crystal	case	theory	shortest O(adsorbate)-Ti(surface) bond length [angstrom]	shortest C(adsorbate)-Ti(surface) bond length [angstrom]	largest change in molybdenum-carbon bond length on adsorption [angstrom]	largest change in carbon-oxygen bond length on adsorption [angstrom]
Mo(CO)6 on the bare TiN(100) surface	coverage 0.86 per nm², intact	r²SCAN+rVV10	2.11	2.12	0.184	0.094